We ran r2SCAN+rVV10 on AlCl3 precursor or reactant on an unpassivated α-Al2O3(1-102) surface (associative (non-dissociative) adsorption at 0.82 nm⁻²) and found that its length of the shortest adsorbate-to-surface Cl-Al bond is 2.37 Å, its length of the shortest adsorbate-to-surface Al-O bond is 1.84 Å and its largest change in aluminum-chlorine bond length on adsorption is 0.218 Å.